interstitial H in amorphous In-Ga-Zn-O with an In:Ga:Zn atomic ratio of 1:4:1, mean over sites, Fermi level at the conduction band minimum, against ½H2 by DD-PBE0 (remark: a learned potential made the glass; not checked against measurements; some of its traps are shallow in r2SCAN, and may ionise in a larger cell) => ΔE$_{f}$ (charge -1) -0.08 eV